Stillinger-Weber (force field) predicts that ordered ZnSe₀.₇₅Te₀.₂₅ [I4̄2m, #121] has a bulk elastic modulus of 72 GPa.
HSE06 hybrid DFT gives the MgSrBaAs₂(010) surface [Cmc2₁, #36] (17.3 Å slab) a calculated band gap of 1.4 eV.
r2SCAN meta-GGA predicts that a (10-10) film of AuCu5 (about 12 Å thick ({11-20} on the underlying hexagonal axes), with Ag for the outermost Cu) has a work function Φ of 4.2 eV.
r2SCAN meta-GGA gives neutral He in an interstitial position in SnInAu [F4̄3m, #216] (24-atom host supercell, chemical potentials taken from the elemental phases) an energy of formation of 0.5 eV.
optPBE-vdW predicts that a (110) surface slab of Cu₄RuY₅ (~7 Å thick, outermost Cu replaced by Au) has an electronic DOS in a window of about ±0.2 eV centered on the Fermi energy of 0.818 states/eV per atom.
r2SCAN meta-GGA gives Ti-site Pt in AlTi₂C MAX phase [P6₃/mmc, #194] (with 6.25% platinum) a unit-cell edge length a of 3.041 Å, a c-axis length of 13.69 Å, an average bond length at the dopant site (3 nearest neighbors) of 2.257 Å and a change in average atomic volume of -1.105 %.
r2SCAN meta-GGA predicts that Cr-site Fe (site 2 of 2) in Cr₄MgS₈ [R3̄m, #166] (sublattice concentration 1/8) has an electronic DOS in a window of about ±0.4 eV centered on the Fermi energy of 0.426 states/eV per atom, a DOS spin polarization near EF of 62.47 %, a total spin magnetic moment of the cell of 20.11 μ_B and a maximum local spin moment of 2.808 μ_B.
BEEF-vdW predicts that the (110) surface of Mn2CoAl [P4mm] (6.0 Å film) has a work function Φ of 4.7 eV.
rVV10 gives an isolated sheet of NiSe₂ [P3̄m1, #164] (3-layer) a cleaving energy of 0.7 J/m^2.
r2SCAN+rVV10 gives a neutral Pd-on-Rh antisite in PdRh₂Y₅ [Fmmm, #69] (32-atom host supercell, chemical potentials taken from the elemental phases) an energy of formation of 0.1 eV.
r2SCAN meta-GGA gives the (101) surface of Pt2Ag3 [I4/mmm] (11.0 Å film) an average nearest-neighbour interatomic distance of 2.737 Å, a film thickness (nucleus to nucleus) of 9.996 Å and a smallest interatomic separation of 2.588 Å.
r2SCAN+D3(BJ) predicts that an isolated sheet of PtSn₂TaSe₈ [Pm, #6] (2-layer) has a work function Φ of 5.3 eV.
GGA-PBEsol gives CoSrSi [P4/nmm, #129] an electronic DOS in a window of about ±0.2 eV centered on the Fermi energy of 0.578 states/eV per atom, a G_VRH of 31.29 GPa, a Young's modulus (Voigt–Reuss–Hill average) of 74.88 GPa, an elastic constant C11 of 127.9 GPa, an elastic constant C12 of 29.54 GPa and an elastic constant C13 of 20.64 GPa.
r2SCAN-L gives Cu-site In in orthorhombic CuSrO₂ (sublattice concentration 1/8) an electronic DOS in a window of about ±0.4 eV centered on the Fermi energy of 0.230 states/eV per atom.
HSEsol predicts that the (11-20) surface of VB3 [R-3m] (5.8 Å film) has an electronic DOS in a window of about ±0.2 eV centered on the Fermi energy of 0.197 states/eV per atom.
OFR2 predicts that Ga4AlAsSb4 [R3m] (remark: doubtful: it includes the strain energy of another functional's geometry) has an E_form of -0.2 eV/atom.
r2SCAN meta-GGA predicts that the NpSe(110) surface [Fm3̄m, #225] (10.1 Å slab) (remark: doubtful: the cell isn't fully relaxed) has a work function Φ of 2.8 eV.
HSE06+D3 gives a sheet of Sn2PtS4Se2 [Cm] (1 layer) a calculated smallest direct gap of 2.271 eV.
HSE06 hybrid DFT predicts that the SnCsSb(112̄0) surface [P6₃mc, #186] (6.7 Å slab) has an E_vac − E_CBM of 2.0 eV.
r2SCAN+SOC gives AlAuNb [P6̄m2, #187] an electronic DOS in a window of about ±0.4 eV centered on the Fermi energy of 0.581 states/eV per atom.
r2SCAN+D3(BJ) predicts that C-site B (next to 1 Hf and 5 Ti) in Ti₃Hf₂C₄ [C2/m, #12] (sublattice concentration 1/12) (remark: doubtful: it includes the strain energy of another functional's geometry) has a substitution energy of 1.3 eV.
PBEsol+U predicts that neutral interstitial O in CuYO₃ [Pnma, #62] (40-site supercell) has a total spin magnetic moment of the cell of 0.000 μ_B and a maximum local spin moment of 0.174 μ_B.
PET-OMat-S (machine-learned potential) gives Ta5WMo6 [Immm] a cell volume per atom of 17 Å^3/atom.
r2SCAN meta-GGA predicts that Co₃ZrSc₂ [P4/mmm, #123] has an elastic constant C13 of 60.99 GPa, an elastic constant C33 of 206.5 GPa, an elastic constant C44 of 62.68 GPa, a maximum local spin moment of 1.205 μ_B, a νH of 0.249 and a longitudinal wave speed cL in a polycrystal of 5.697 km/s.
MACE-MPA-0 (machine-learned potential) gives ordered Cs₂Te₀.₅S₀.₅Se₂ [Cm, #8] an E_form of -0.8 eV/atom.
r2SCAN meta-GGA gives O-site N in AlSr₃O₄H [I4/mcm, #140] (sublattice concentration 1/16) a calculated largest Eg near the Fermi energy of 2.959 eV and a calculated electronic gap between occupied and empty levels of 1.767 eV.
GGA-PBEsol predicts that Hf substituting for Sc (6-fold site) in Sc8C3NS3 [R-3m] (1 in 16) has an electronic DOS in a window of about ±0.4 eV centered on the Fermi energy of 0.362 states/eV per atom.
r2SCAN meta-GGA gives K₂P₂O₅F₂ [C2/c, #15] a calculated largest Eg near the Fermi energy of 5.948 eV and a calculated electronic gap between occupied and empty levels of 5.948 eV.
r2SCAN meta-GGA predicts that Ta-site Hf in PdPt₂Ta [Pmmn, #59] (sublattice concentration 1/8) has an electronic DOS in a window of about ±0.4 eV centered on the Fermi energy of 0.435 states/eV per atom.
r2SCAN+SOC gives Cu-site Cd (site 4 of 5) in Cu₈AgPt₃ [Pmmm, #47] (sublattice concentration 1/32) an electronic DOS in a window of about ±0.4 eV centered on the Fermi energy of 0.406 states/eV per atom.
r2SCAN meta-GGA predicts that the ordered Mg₀.₅Cd₀.₂₅Zn₀.₂₅Se(010) surface [Cm, #8] (8.3 Å slab) has an E_vac − E_CBM of 3.6 eV.
rVV10 gives As substituting for Se (next to 3 Pt) in Sn4PtS8Se2 [P3m1] (1 in 6) a substitution energy of 0.5 eV.